{"compound": "Zr4O7Te", "space_group": "Pmm2", "system": "+2.4% uniaxial strain along [010]", "method": "DFT-PBEsol", "longest distance from O to its first shell of neighbours [Å]": 2.243, "mean transverse strain [%]": -0.276}
{"compound": "hexagonal Co₂PBi", "space_group": "P-6m2", "method": "DFT-PBE", "density of states within about 0.2 eV of the Fermi level [states/eV per atom]": 0.457, "mean Fermi velocity [10⁵ m/s]": 4.618}